[r2SCAN meta-GGA] Li2ZrTeO6 in R3, #146, V_Zr[0] defect, 40-atom cell, from the pure elements: defect formation enthalpy ΔHf = 17.07 eV
[rev-vdW-DF2] WMoN2 in P3m1, neutral N vacancy (next to 3 Mo and 1 W), 36-atom cell, from the pure elements (remark: doubtful: it includes the strain energy of another functional's geometry): defect formation enthalpy ΔHf = 1.64 eV
[MACE-MPA-0 (machine-learned potential)] zinc-blende GaN, H_i[0] defect, 32-atom cell, Ga-rich: defect formation enthalpy ΔHf = 1.34 eV
[DFT (PBEsol)] ordered PbHf0.5Ti0.5O3 in P4mm, #99, V_O[0] defect (next to 2 Hf), 30-atom cell, from the pure elements: defect formation enthalpy ΔHf = 5.20 eV